Simulation summary

With RPBE at r²SCAN's lattice, we obtain for a N-on-O antisite (N_O) in sinoite (disilicon dinitride oxide) (Cs-symmetric defect, net charge 0) an average N–Si bond length over 2 bonds to the defect N of 1.690 Å.